DFT results

r2SCAN run on Hf₃Ta₂NbC₆ (hafnium tantalum niobium carbide) (P-3m1) finished: near-Fermi-level density of states (DOS, window half-width ≈ 0.4 eV) = 0.263 states/eV per atom
LDA (VWN) run on Pt5S3Se5Te2 (P3m1) finished: near-Fermi-level density of states (DOS, window half-width ≈ 0.4 eV) = 0.300 states/eV per atom
PBEsol run on V-W-Al compound V₄WAl (P4/mmm) finished: near-Fermi-level density of states (DOS, window half-width ≈ 0.4 eV) = 0.959 states/eV per atom, Γ-point frequency of the computational cell's topmost phonon branch = 366.2 1/cm
WC run on MgTiRuIr (Imm2) finished: near-Fermi-level density of states (DOS, window half-width ≈ 0.4 eV) = 0.687 states/eV per atom
WC run on Hf-Zn-Ga compound HfZnGa₂ (C2/m) finished: near-Fermi-level density of states (DOS, window half-width ≈ 0.4 eV) = 0.279 states/eV per atom
WC run on elemental tin (Sn) (Fmmm) finished: near-Fermi-level density of states (DOS, window half-width ≈ 0.4 eV) = 0.550 states/eV per atom
r2SCAN run on Pd-Cu-Au-In compound Pd₃Cu₂AuIn₆ (R-3) finished: near-Fermi-level density of states (DOS, window half-width ≈ 0.4 eV) = 0.405 states/eV per atom, Γ-point frequency of the computational cell's topmost phonon branch = 211.9 1/cm, PdAuIn₂–PdCuIn₂ mixing energy (P-3m1 endmembers as reference) = 8.219 meV per atom
AM05 run on Ba9Te2Se (C2/m) finished: near-Fermi-level density of states (DOS, window half-width ≈ 0.4 eV) = 1.360 states/eV per atom
HSE06 run on cobalt distannide (CoSn₂) (I4/mcm) finished: near-Fermi-level density of states (DOS, window half-width ≈ 0.4 eV) = 0.311 states/eV per atom, Γ-point frequency of the computational cell's topmost phonon branch = 236.7 1/cm
r2SCAN run on ScVSi (P4/nmm) finished: near-Fermi-level density of states (DOS, window half-width ≈ 0.4 eV) = 0.627 states/eV per atom, spin polarization around the Fermi energy = 9.11 %, Γ-point frequency of the computational cell's topmost phonon branch = 377.4 1/cm, maximum local spin moment = 0.262 Bohr magnetons
AM05 run on Ta-V-Pd compound TaV₂Pd₉ (P-3m1) finished: near-Fermi-level density of states (DOS, window half-width ≈ 0.4 eV) = 0.794 states/eV per atom, spin polarization around the Fermi energy = 82.47 %, maximum local spin moment = 1.726 Bohr magnetons
vdW-DF3-opt2 run on Au-Cu-Sn compound AuCuSn (Imm2) finished: near-Fermi-level density of states (DOS, window half-width ≈ 0.4 eV) = 0.343 states/eV per atom
HSE06 run on Nb-Ni compound Nb₂Ni (I4/mcm) finished: near-Fermi-level density of states (DOS, window half-width ≈ 0.4 eV) = 0.784 states/eV per atom, G_H = 59.90 GPa, isotropic Young's modulus in the Voigt–Reuss–Hill (VRH) scheme = 164.1 GPa, c11 = 294.5 GPa, c12 = 196.9 GPa, c13 = 138.1 GPa
vdW-DF-cx run on Ni₃PtSi₈ (nickel platinum silicide) (Pm-3m) finished: near-Fermi-level density of states (DOS, window half-width ≈ 0.4 eV) = 0.286 states/eV per atom, NiSi₂–PtSi₂ mixing energy (Fm-3m endmembers as reference) = 16.28 meV per atom
r2SCAN run on Pd3Ag (Cmmm) finished: near-Fermi-level density of states (DOS, window half-width ≈ 0.4 eV) = 1.022 states/eV per atom
HSE06 run on Sc6NiPd2Zn3 (Cmmm) finished: near-Fermi-level density of states (DOS, window half-width ≈ 0.4 eV) = 0.509 states/eV per atom, G_H = 51.31 GPa, isotropic Young's modulus in the Voigt–Reuss–Hill (VRH) scheme = 130.1 GPa, Γ-point frequency of the computational cell's topmost phonon branch = 257.9 1/cm, Sc₂PdZn–Sc₂NiZn mixing energy (P4/mmm endmembers as reference) = 7.203 meV per atom, ν (Hill average) = 0.268
v2-sregTM run on CoPt3 (Pm-3m) finished: near-Fermi-level density of states (DOS, window half-width ≈ 0.4 eV) = 1.368 states/eV per atom, spin polarization around the Fermi energy = -49.78 %, maximum local spin moment = 2.090 Bohr magnetons; vs measured: ordered moment 1.64 μB (Cu3Au type, for Co, atomically ordered)
r2SCAN run on Hf-W-Pd compound Hf₂WPd (Cmmm) finished: near-Fermi-level density of states (DOS, window half-width ≈ 0.4 eV) = 0.659 states/eV per atom, Γ-point frequency of the computational cell's topmost phonon branch = 169.0 1/cm
r2SCAN run on Zr3Rh2Cu (P4/mmm) finished: near-Fermi-level density of states (DOS, window half-width ≈ 0.4 eV) = 0.803 states/eV per atom, Γ-point frequency of the computational cell's topmost phonon branch = 213.1 1/cm
r2SCAN+D3(BJ) run on Zr2TaRh (Cmmm) finished: near-Fermi-level density of states (DOS, window half-width ≈ 0.4 eV) = 0.818 states/eV per atom
HSE06 run on V2Co3Al (P4/mmm) finished: near-Fermi-level density of states (DOS, window half-width ≈ 0.4 eV) = 0.328 states/eV per atom, spin polarization around the Fermi energy = 40.73 %, maximum local spin moment = 1.853 Bohr magnetons
r2SCAN+D3(BJ) run on TiZrHfTe₃S₃ (P1) finished: near-Fermi-level density of states (DOS, window half-width ≈ 0.4 eV) = 0.204 states/eV per atom, Γ-point frequency of the computational cell's topmost phonon branch = 313.4 1/cm, HfZrTiS₆–HfZrTiTe₆ mixing energy (R3 endmembers as reference) = 13.56 meV per atom
r2SCAN run on Zr2O (P-3m1) finished: near-Fermi-level density of states (DOS, window half-width ≈ 0.4 eV) = 0.318 states/eV per atom, Γ-point frequency of the computational cell's topmost phonon branch = 406.7 1/cm
r2SCAN run on In₅P₂AsNSb (Cm) finished: near-Fermi-level density of states (DOS, window half-width ≈ 0.4 eV) = 0.056 states/eV per atom, In₅P₂As₂Sb–In₅P₂N₂Sb mixing energy (Cm endmembers as reference) = 15.90 meV per atom